| Formula | Symmetry | Theory | Average nearest-neighbor distance around Ag (CN = 9) [Å] |
|---|---|---|---|
| Au$_2$Ag$_2$La | Immm | r²SCAN | 3.001 |